First-principles data

Crystal	Space group	Method	Frequency of the lowest Γ-point optical mode (negative values denote imaginary frequencies) [1/cm]
Hg3SSe2	I-4m2	GGA-PBEsol	19.77